r²SCAN predicts that the orthorhombic La2Ru2Al(100) surface (space group No. 71) (slab thickness = 6.0 Å) has a surface energy γ of 1.18 J/m^2.
GGA-PBEsol predicts that the hexagonal cobalt metal(0001) surface (space group No. 191) (slab thickness = 4.0 Å) (remark: doubtful) has a magnetocrystalline anisotropy per atom (positive favours an easy axis over an easy plane) of 0.130 meV per atom and a MAE per unit area of the film (positive for easy axis) of 0.789 mJ/m².
r²SCAN predicts that an In-for-Sc substitution in B1 scandium monoselenide (substituted fraction x = 1/16) (remark: doubtful: it includes the strain energy of another functional's geometry) has a substitution energy E_sub of 2.79 eV.
r2SCAN+rVV10 gives a neutral interstitial C atom in orthorhombic manganese ditelluride (space group No. 63) (calculated in a cell of 24 atoms) a DOS near EF (about ±0.4 eV) of 0.303 states/eV per atom, a spin polarisation near the Fermi level of -3.33 %, a cell spin magnetic moment of 0.162 μB and a largest atomic spin magnetic moment of 3.765 μB.
PET-MAD-S 1.6 (machine-learned potential) predicts that FrCsAu6Se4 (space group C2/m) has a shear sound speed (polycrystalline) of 0.848 km s⁻¹ and a Debye temperature ΘD from the average sound velocity of 89.59 K.
GGA-PBEsol gives orthorhombic Co7Ag3 (space group No. 38) an average volume per atom of 12.5 Å^3/atom.
r²SCAN predicts that an In-for-Sn substitution (site 1 of 4) in tetragonal SrY2Sn9 (space group No. 123) (substituted fraction x = 1/18) (remark: doubtful: the k-mesh, or the interpolation on it, may be too coarse) has a unit-cell edge length a of 4.750 angstrom and a c lattice constant of 14.15 angstrom.
LDA predicts that K2CuVS4 (space group Fddd) has a calculated band gap of 1.23 eV.
r²SCAN predicts that Bi substituting for Se (next to 4 Cd) in Cd3Zn2Se3Te2 (space group P1) (1 in 9) has a unit-cell edge length a of 4.329 angstrom, a lattice constant b of 6.119 angstrom, a c lattice constant of 11.61 angstrom, an avg. dopant–NN distance (4 neighbors) of 2.810 angstrom and a ΔV/V (per-atom volumes) of 1.715 %.
GGA-PBEsol gives the rhombohedral MgPb3S2Se2(11-20) surface (space group No. 160) (slab thickness = 10.3 Å) a CBM depth below vacuum of 3.92 eV.
HSE predicts that the cubic MgAgSn(110) surface (space group No. 216) (slab thickness = 9.1 Å) (remark: doubtful: it includes the strain energy of another functional's geometry) has a surface energy γ of 0.82 J/m^2.
SCAN+rVV10 predicts that the orthorhombic YCuO3(010) surface (space group No. 57) (slab thickness = 12.1 Å) (remark: doubtful: it includes the strain energy of another functional's geometry) has a surface energy γ of 1.37 J/m^2.